First-principles data

We ran GGA-PBEsol on a (110) slab of body-centered cubic V (10.5 Å thick film) and found that its density of states N(E) averaged over approximately E_F ± 0.2 eV is 1.613 states/eV per atom. We ran GGA-PBE on the (110) surface of MgHg2 (I4/mmm) (11.1 Å film) and found that its density of states N(E) averaged over approximately E_F ± 0.2 eV is 0.347 states/eV per atom. When a thin (111)-oriented layer of LuGa3 intermetallic (ca. 10 Å thick, outermost gallium exchanged for indium) is calculated with GGA-PBEsol (remark: doubtful), the density of states N(E) averaged over approximately E_F ± 0.2 eV is 0.467 states/eV per atom. When a thin (010)-oriented layer of TiNbO4 (titanium niobium oxide) (thickness ≈ 10 Å, indexed as {110} in the underlying tetragonal cell, S substituted for the outermost O) is calculated with r2SCAN meta-GGA, the density of states N(E) averaged over approximately E_F ± 0.2 eV is 0.497 states/eV per atom. When a (001) slab of VW2Si6 (vanadium tungsten silicide) (Fmmm, #69) (20.4 Å thick film) is calculated with WC, the density of states N(E) averaged over approximately E_F ± 0.2 eV is 0.454 states/eV per atom. We ran GGA-PBE on Ag3Cd (P63/mmc) and found that its density of states N(E) averaged over approximately E_F ± 0.2 eV is 0.225 states/eV per atom. We ran GGA-PBE on a (010) slab of W2MoCrN4 (tungsten molybdenum chromium nitride) (Cm, #8) (5.7 Å thick film) (remark: doubtful) and found that its density of states N(E) averaged over approximately E_F ± 0.2 eV is 0.478 states/eV per atom, its degree of spin polarisation around E_F is -15.95 % and its maximum local spin moment is 1.311 Bohr magnetons. When a (11-20) slab of FeNiSi4 (iron nickel silicide) (R-3m, #166) (7.6 Å thick film) is calculated with WC (remark: doubtful), the density of states N(E) averaged over approximately E_F ± 0.2 eV is 0.684 states/eV per atom.